Simulation summary

* WNb5Al2 (P-4m2, no. 115): PET-OMat-S (machine-learned potential) softest optical mode frequency at q = 0 (negative if unstable) 59.59 1/cm
* BeCdZnSe3 (Imm2, no. 44), uniaxial strain ∥ [010]: -3.6%: GLLB-SC calculated band gap E_g 2.24 eV
* C5FeO5 (C2/c, no. 15): rVV10 calculated band gap E_g 3.36 eV
* Pd2AlPb3 (Fmm2, no. 42): DFT (PBEsol) softest optical mode frequency at q = 0 (negative if unstable) 45.65 1/cm